First-principles data

formula & space group & method & worst-axis ρ0λ [×10⁻¹⁶ Ω m²] \\
\hline
Rh2HfSn & I4/mmm & DFT (r2SCAN) & 42.0 \\